First-principles data

MgHg$_{3}$S$_{4}$ [P$\bar{4}$3m, cubic]
functional: r2SCAN
average volume per atom: 25.1 Å3/atom

Hf$_{2}$Sn$_{3}$Te$_{10}$ [P$\bar{3}$m1, trigonal], -2% equibiaxial strain in (0001)
functional: r2SCAN+D3(BJ)
unit-cell edge length a: 3.970 Å
lattice constant c: 34.30 Å
density: 7.054 g/cc
average nearest-neighbour interatomic distance: 2.900 Å
minimum distance from Sn to its nearest neighbors: 2.911 Å
maximum first-shell bond length around tin: 2.916 Å